Calculated properties

Calculations on interstitial Y in amorphous Ti₄₂Si₈N₅₀ (initial guess: largest voids, structure relaxed, mean across sites) with DFT-r2SCAN (remark: a learned potential made the glass) yield a Bader partial charge of yttrium at rest, not at the saddle point of 1.91 e, a QTAIM atomic volume of Y at the equilibrium position of 13.5 Å³, a magnetic moment of Y at its equilibrium site of 0 Bohr magnetons and a nearest-neighbour distance from Y at its equilibrium position of 2.26 Å.
Calculations on an extra Y atom in amorphous Ru70Ta30 (relaxed from the largest voids, mean over sites) with DFT-r2SCAN (remark: a learned potential made the glass) yield an Y Bader charge in the transition state for the lowest-barrier migration hop of 1.47 e, a VB(Y) at the TS of the lowest-Ea hop of 13.2 Å³, a magnetic moment on Y at the transition state for the lowest-energy-barrier hop of 0 Bohr magnetons and a nearest-neighbour distance of Y at the saddle point of the lowest-barrier hop of 2.61 Å.
With DFT-r2SCAN, we obtain for Y on Al's site next to interstitial H in wurtzite AlN (space group P63mc) (charge -1, atom: Y with 1 H at 1.96 Å and 5 N at 2.18 to 2.92 Å, part of the defect) a ground-state q_Bader(Y) of 1.94 e.